Calculations on La2Te2HF (space group P-6m2) with HSE yield a second-order elastic constant C33 of 115.6 GPa, a second-order elastic constant C44 of 46.48 GPa, a polycrystalline Poisson's ratio ν (Hill average) of 0.240, a speed of sound (longitudinal, polycrystalline) of 4.386 km s⁻¹, a vt (polycrystal) of 2.566 km s⁻¹ and a Debye temperature from elastic constants of 296.0 K. With HSE12, we obtain for monoclinic C22F14 (space group P21/c) an average electron effective mass of 3.04 m₀. With MGGAC, we obtain for tetragonal Rb2MoOCl5 (space group I4mm) a calculated VBM–CBM gap of 1.75 eV. Calculations on MnPd8 (space group I4/mmm) (-1.5% biaxial strain in the (110) plane) with r²SCAN yield a density of states within about 0.2 eV of the Fermi energy of 0.877 states/eV per atom, a spin polarization around the Fermi energy of -27.42 %, a maximum local spin moment of 4.244 μB, an E_strained − E_unstrained of 3.829 meV atom⁻¹ and a mean biaxial stress (tension positive) of -2.694 GPa.